{"formula": "Fe₂Zr₂Sc₃", "sg": "C2/m", "xc": "r2SCAN meta-GGA", "ΔEf [eV per atom]": 0.1}
{"formula": "NiBaSe₂", "sg": "P4/nmm", "xc": "r2SCAN meta-GGA", "ΔEf [eV per atom]": -1.3}
{"formula": "Nb₇Zr", "sg": "R3̄m", "xc": "r2SCAN meta-GGA", "ΔEf [eV per atom]": 0.0}
{"formula": "K₇(P₆O₁₈)(NO₃)·H₂O", "sg": "P1", "xc": "r2SCAN meta-GGA", "ΔEf [eV per atom]": -2.2}
{"formula": "NbHfCrO₆", "sg": "P4₂nm", "xc": "r2SCAN+U", "ΔEf [eV per atom]": -3.1}
{"formula": "CaZnOS", "sg": "Cmc21", "xc": "r2SCAN meta-GGA", "ΔEf [eV per atom]": -2.1}
{"formula": "Ag₂Sr₈P", "sg": "C2/m", "xc": "r2SCAN+rVV10", "ΔEf [eV per atom]": -0.3}
{"formula": "Th₂AcLaSb₄", "sg": "P2/m", "xc": "r2SCAN+rVV10", "ΔEf [eV per atom]": -1.3}
{"formula": "BiAg₅F₈", "sg": "I4̄", "xc": "r2SCAN meta-GGA", "ΔEf [eV per atom]": -1.6}
{"formula": "RbLi2VS4", "sg": "Ama2", "xc": "r2SCAN+rVV10", "ΔEf [eV per atom]": -1.3}
{"formula": "Zn₁₆MgSc₂", "sg": "R3m", "xc": "r2SCAN meta-GGA", "ΔEf [eV per atom]": -0.2}
{"formula": "Nb₂CoMg₂O₈", "sg": "C2/c", "xc": "r2SCAN+U", "ΔEf [eV per atom]": -2.8}
{"formula": "Be₂Ag₂F₇", "sg": "C2/m", "xc": "r2SCAN meta-GGA", "ΔEf [eV per atom]": -2.5}
{"formula": "usovite-type V₂CoCaBa₂F₁₄", "xc": "r2SCAN+U", "ΔEf [eV per atom]": -3.6}
{"formula": "Pt₄ZrSc₅", "sg": "P4/mmm", "xc": "r2SCAN meta-GGA", "ΔEf [eV per atom]": -1.0}
{"formula": "C₁₁H₁₆ClNO₃", "sg": "P1̄", "xc": "r2SCAN+rVV10", "ΔEf [eV per atom]": -0.4}